1. Hf₅Zn₃ intermetallic (P4/mmm), -3% (001) biaxial strain, out-of-plane dimension fixed: DFT (PBEsol) (remark: doubtful: the k-mesh, or the interpolation on it, may be too coarse) DOS within ~0.2 eV of EF 0.629 states/eV per atom